Q: What does r2SCAN give for Ti2FeCu in Fm-3m?
A: The position of the reflectivity dip is 610 nm and the reflectance R(λ_dip) is 43 %.

Task: estimate the r2SCAN result for hexagonal Ti₆RhAs₂ in No. 189.
Answer: position of the reflectivity dip 430 nm and reflectance R(λ_dip) 49 %

Task: estimate the r2SCAN result for HfCuAl5 in P4/mmm.
Answer: position of the reflectivity dip 560 nm and reflectance R(λ_dip) 54 %

Task: estimate the r2SCAN result for LaAuGa3 in I4mm.
Answer: position of the reflectivity dip 440 nm and reflectance R(λ_dip) 54 %

Task: estimate the r2SCAN+rVV10 result for rhombohedral La₈P₃Se₅ in No. 166.
Answer: position of the reflectivity dip 690 nm and reflectance R(λ_dip) 5 %

Q: What does r2SCAN give for tetragonal ordered SrMg₁.₅Zn₀.₅Ge₂ in No. 115?
A: The position of the reflectivity dip is 680 nm and the reflectance R(λ_dip) is 37 %.